Computed values

crystal	space group	functional	calculated band-gap energy [eV]	measured
B-Ta2O5	-	HLE16	2.98	Ta2O5 (phase not stated): band gap = 4.0 eV (approximate)
CaZn4S4Se	R3m	DFT-HSE06	2.57	-
SrPtP2	P2/m	HISS	0.00	-
Ag4TiTeS3	Cm	DFT-PBEsol	1.16	-